Simulation summary

[r²SCAN] Au2HfZn in Fm-3m: Re(ε) at 633 nm = -1.5, ε″(633 nm) = 10
[r²SCAN] Al3Au2Ca in C2/m: average Bader charge of Ca = 1.44 e, average Bader charge of Au = -2.87 e, average Bader charge of Al = 1.43 e
[r²SCAN] RhY2Zn in Amm2: Y 4d contribution to N(EF) in states per eV per Y atom = 0.90, Rh 4d contribution to N(EF) in states per eV per Rh atom = 0.22, Zn 3d contribution to N(EF) in states per eV per Zn atom = 0.014
[r²SCAN] AgNO5Te in Pbcn: incompressibility = 51 GPa
[r²SCAN+rVV10] AsKZn in P63/mmc: basal-plane hole effective mass = 0.27 mₑ, m*h,∥c = 5.3 mₑ
[r²SCAN] AlO6PtTa in P42nm: mean atoms-in-molecules (AIM) basin volume for Pt = 12.3 Å^3, mean atoms-in-molecules (AIM) basin volume for Al = 3.2 Å^3, mean atoms-in-molecules (AIM) basin volume for Ta = 8.9 Å^3, mean atoms-in-molecules (AIM) basin volume for O = 11.7 Å^3
[r²SCAN] SrGe(PO4)2 in C2/c: mean atoms-in-molecules (AIM) basin volume for Sr = 17.4 Å^3, mean atoms-in-molecules (AIM) basin volume for Ge = 5.7 Å^3, mean atoms-in-molecules (AIM) basin volume for P = 2.8 Å^3, mean atoms-in-molecules (AIM) basin volume for O = 14.7 Å^3
[r²SCAN] FeIrV6 in Pm-3: enthalpy of formation = -0.3 eV/atom